DFT results

We ran rev-vdW-DF2//r2SCAN+rVV10 on the reaction Hf(NMe2)4 → HfC8H24N4(H)* (in which the surface's O-H bond parts, with what it took from the surface in brackets; Hf(NMe2)4 = tetrakis(dimethylamido)hafnium) at a full inhibitor layer of phenylphosphonic acid (bound by PhPO3H2 + OH* → PC6H5O3* + H* + H2O; 3.3 per nm²), less one molecule per cell, on amorphous HfO2 surface bearing 6.7 OH groups per nm² (1.19 nm² cell) (remark: not checked against measurements; one patch of a glass that a learned potential made; the top may be a constrained point on the way into the layer) and found that its transition-state energy relative to the separated reactants is -0.27 eV.